{"formula": "Ta2Bi2BaO9 (001) surface", "sg": "I4/mmm, No. 139", "case": "BaO termination above 2 O, from the bulk band edges", "xc": "hybrid DFT (HSE06)", "electron affinity [eV]": 0.41}